r²SCAN+rVV10 run on rubidium tetraperoxotantalate (Rb₃Ta(O₂)₄) (space group I4̄2m, No. 121) finished: shear modulus = 18 GPa, elastic modulus = 46 GPa
r²SCAN run on half-Heusler MnNiSb (space group F4̄3m, No. 216) finished: incompressibility = 111 GPa